Simulation summary

ωB97M-V/SMD//B3LYP-D4 predicts that the first transition state in the aqueous oxidation of the Si-H bond of Si(OSiH3)(SiH3)(OH)-H (a cluster model of silicon with oxygen) by peracetic acid (3 further explicit waters, etchant at 1 mol/L, multistep oxidation; at this point: Si-O forms and 2 H transfers) has a Si(central)–H(leaving) Wiberg index of 0.83, a partial charge on the central Si from IAO population analysis of 1.21 e, a net atomic charge of the leaving H from IAO population analysis of -0.21 e and a Si-O WBO (bond being formed) of 0.39.

r2SCAN+rVV10 predicts that the reaction Ru(EtCp)(NC4H4) → C11H12NRu* + H* (by C-H scission; Ru(EtCp)(NC4H4) = (ethylcyclopentadienyl)(pyrrolyl)ruthenium) at a full inhibitor layer of bis(dimethylamino)dimethylsilane (bound by SiMe2(NMe2)2 → SiC6H17N2* + ½ H2; 1.9 per nm²) on clean Ru(0001) (1.57 nm² periodic slab model) (remark: not checked against measurements; an unconfirmed saddle) has an apparent activation energy relative to the separated reactants of 0.56 eV, an energy barrier with respect to the adsorbed state of 1.32 eV and a ΔE‡ shift of the TS level by the inhibitor (inhibited − uninhibited, best site on each) of 4.01 eV.

scalar-relativistic MP2 predicts that a two-atom system of uncharged Zn and Ba in free space (pair energy minus the sum of the isolated-atom energies, lowest state found) (remark: not checked against measurements) has a pair interaction energy at an interatomic distance of 1 Å of 177.3 eV, a pair interaction energy at an interatomic distance of 1.1 Å of 114.8 eV, a pair interaction energy at an interatomic distance of 1.2 Å of 76.47 eV, a pair interaction energy at an interatomic distance of 1.3 Å of 51.97 eV, a pair interaction energy at an interatomic distance of 1.4 Å of 35.80 eV and a pair interaction energy at an interatomic distance of 1.5 Å of 24.98 eV.

ωB97M-V//ωB97X-D3(BJ) gives the gas-phase dissociative ionization e⁻ + ZnPh2 → ZnPh⁺ + Ph + 2 e⁻ (remark: not checked against measurements) a thermochemical onset at 0 K of 10.68 eV.